Simulation summary

r²SCAN+rVV10 gives the reaction O-GaCl2* + H2O → O-GaCl(OH)* + HCl (co-reactant's ligand exchange; following O-H* + GaCl3 → O-GaCl2* + HCl; the grafted Ga is bonded to one O and one OH of the surface) on hydroxylated wurtzite ZnO(0001), with 5.6 bridging OH per nm² (1.08 nm² cell) (remark: the polar slab has an unscreened field; the reference surface relaxed to a lower form) a zero-point energy correction to the adsorption energy before reaction of 0.08 eV and a zero-point vibrational energy (ZPVE) correction to the reaction energy between separated reactants and separated products of -0.06 eV.